Computed values

Q: What does r2SCAN with semicore states give for an O atom (bonded to 2 In, 1 Ga and 1 Zn at 2.02 to 2.13 Å) in low-density amorphous structure of InGaZnO$_4$ at 5.53 grams per cubic centimetre (defect-free, melt-quenched sample 6) (remark: such values missed their lab check; a learned potential made the glass)?
A: The ¹⁷O quadrupole coupling constant (C_Q) is -2.45 MHz.